Computed values

Substitutional Cu on the Ni site (Cu_Ni) in orthorhombic MgNiO2 (Pmmm) (sublattice concentration 1/8) was studied in GGA-PBEsol, where its total spin magnetic moment of the cell equals 1 Bohr magnetons and its largest atomic spin magnetic moment equals 1.271 Bohr magnetons. Within optB88-vdW, the (010) surface of ZrTaW2C4 (P21/m) (7.8 Å film) is found to have a calculated Eg of 0.00 eV. Substitutional Bi on the S site (Bi_S) (site 1 of 3) in triclinic Cs2Ag2ZrS3Se (P1) (sublattice concentration 1/12) was studied in GGA-PBEsol, where its calculated energy gap between occupied and unoccupied states equals 0.370 eV. The (110) facet of tetragonal Mg2Y3Ag (P4/mmm) (5.2 Å thin film) was studied in BLYP, where its E_vac − EF equals 2.52 eV. A neutral Ir-site vacancy (V_Ir) in cubic TiMnIrGe (F-43m) (32-atom simulation cell, with respect to the elemental phases) was studied in HSE (remark: doubtful: it includes the strain energy of another functional's geometry), where its E_f equals 2.18 eV. orthorhombic TaTe2Se2 (Pma2) was studied in GGA-PBEsol, where its E_form equals -0.41 eV/atom. Within GGA-PBEsol, the (110) surface of Cu2CdSiS2Se2 (Fmm2) (13.9 Å film) is found to have an electron affinity χ of 4.95 eV. Within GGA-PBEsol, the (010) facet of orthorhombic lithium aluminum diselenide (LiAlSe2) (Pna21) (8.3 Å thin film) is found to have an electron affinity χ of 3.35 eV. A neutral Ga antisite on the As site (Ga_As) (next to 1 Al and 3 Ga) in trigonal Ga2Al4As3Sb3 (P3m1) (48-atom host supercell) was studied in GGA-PBEsol (remark: doubtful: the moment doesn't fit the electron count, so bands are partly filled on this k-mesh), where its calculated energy gap between occupied and unoccupied states equals 0.000 eV. Substitutional In on the Au site (In_Au) (site 2 of 3) in orthorhombic La2Au4AgGa3 (C222) (sublattice concentration 1/12) was studied in r²SCAN, where its near-Fermi-level density of states (DOS, window half-width ≈ 0.4 eV) equals 0.519 states/eV per atom. Within vdW-DF2, InNbO4 (C2/c) is found to have a calculated Eg of 2.63 eV. Within SevenNet-l3i5 (machine-learned potential), substitutional Al on the Sn site (Al_Sn) in tetragonal Ag2MnSnS4 (I-4) (sublattice concentration 1/4) is found to have a ΔE_sub of -1.53 eV. The (110) surface of Sc2RuPd (P4/mmm) (4.6 Å film) was studied in r²SCAN, where its E_vac − EF equals 3.84 eV. Within r2SCAN+SOC, the (101) surface of La2Sb (P4/nmm) (16.4 Å film) (remark: doubtful: it includes the strain energy of another functional's geometry) is found to have a surface energy of 0.98 J/m^2. tetragonal BaAuIn2Ge (I4mm) was studied in PET-OMAD-S (machine-learned potential), where its second-order elastic constant C44 equals 32.66 GPa, its Poisson's ratio (Voigt–Reuss–Hill average) equals 0.286, its polycrystalline longitudinal elastic wave velocity vl equals 3.266 km s⁻¹, its polycrystalline shear wave velocity equals 1.787 km s⁻¹ and its Debye temperature ΘD from the average sound velocity equals 202.6 K. A neutral Sc-on-Ag antisite in ScAgTe2 (R3m) (28-atom cell, from the pure elements) was studied in r2SCAN+rVV10, where its E_f equals -0.76 eV. orthorhombic Cu3Ag2Al4 (Imm2) was studied in EAM (force field), where its Hill shear modulus equals 38.22 GPa, its Young's modulus (Voigt–Reuss–Hill average) equals 103.6 GPa, its highest zone-center phonon frequency of the computed cell equals 278.3 cm-1, its ΔE_mix vs. I4/mmm Cu5Al4 and I4/mmm Ag5Al4 equals 9.119 meV/atom, its Poisson's ratio (Voigt–Reuss–Hill average) equals 0.355 and its polycrystalline longitudinal elastic wave velocity vl equals 5.249 km s⁻¹. Within GGA-PBEsol, trigonal ordered Si0.5Sn0.5 (P-3m1) is found to have a volume of 26.8 Å³ per atom. Within HSE, the (100) facet of tetragonal GdRu4Sn6 (I-42m) (10.2 Å thin film) is found to have a total magnetic moment per atom of 0.84 μB/atom. A neutral Ta-site vacancy (V_Ta) in tetragonal TaNb2Ir (P42/mmc) (32-atom simulation cell, with respect to the elemental phases) was studied in GGA-PBEsol, where its E_f equals 3.34 eV. hexagonal Ta4SnC2As (P-6m2) was studied in r²SCAN, where its volume equals 15.0 Å³ per atom. The (100) facet of triclinic CuClI (P-1) (8.1 Å thin film) was studied in GGA-PBEsol, where its ionization potential (IP) equals 6.11 eV. Within vdW-DF2, Lu substituting for Nb in Ba3SrNb2O9 (P-3m1) (1 in 4) is found to have a calculated max. energy gap near EF of 2.337 eV and a calculated energy gap between occupied and unoccupied states of 0.000 eV. Within MACE-MPA-0 (machine-learned potential), substitutional Ni on the Ir site (Ni_Ir) (next to 12 Ir) in hexagonal Ir3Co (P-6m2) (sublattice concentration 1/27) is found to have a ΔE_sub of -0.13 eV. monoclinic InGa3N3As (Cm) was studied in MACE-MPA-0 (machine-learned potential) (remark: without LO-TO splitting), where its ω_max(Γ) equals 480 cm-1. Within GGA-PBEsol, a neutral Pt-site vacancy (V_Pt) in orthorhombic LaPt (Cmcm) (24-atom cell, La-rich growth conditions) is found to have an E_f of -0.01 eV. The (10-10) surface of La3Rh2PtSn3 (P-62m) (12.9 Å film) was studied in r²SCAN, where its average nearest-neighbor distance ⟨dNN⟩ equals 2.848 Å, its film thickness measured between the outermost atomic centers equals 11.66 Å and its shortest nearest-neighbor distance equals 2.678 Å. Within LDA, the (100) facet of monoclinic Mn3Co2 (C2/m) (8.2 Å thin film) (remark: doubtful) is found to have a near-Fermi-level density of states (DOS, window half-width ≈ 0.2 eV) of 1.649 states/eV per atom. A (110) film of ZrPtZnIn (≈9 Å thick, In → Sn substitution at the outermost In sites) was studied in GGA-PBEsol, where its average nearest-neighbor distance ⟨dNN⟩ equals 2.745 Å, its thickness t measured between outermost atomic centres equals 8.009 Å and its nearest-neighbour distance from a substitution site to the rest of the slab equals 2.870 Å. A neutral C-site vacancy (V_C) in hexagonal TiCrC2 (P63/mmc) (32-atom simulation cell, with respect to the elemental phases) was studied in PET-OMat-S (machine-learned potential), where its E_f equals 0.36 eV. Substitutional Re on the Mn site (Re_Mn) (next to 2 Co, 4 Fe and 6 Mn) in orthorhombic Mn2FeCo (Pmm2) (sublattice concentration 1/16) was studied in LDA, where its near-Fermi-level density of states (DOS, window half-width ≈ 0.4 eV) equals 1.202 states/eV per atom. trigonal CdMn2Br6 (P-31m) was studied in rVV10, where its E_form equals -1.04 eV/atom.